DFT results

According to BLYP, a 2D sheet of Si3H (under an in-plane biaxial strain of -2%) has an EA of 3.24 eV. According to PBE, a 2D sheet of WMoS2Se2 (under an in-plane biaxial strain of +2.25%) has an EA of 4.29 eV.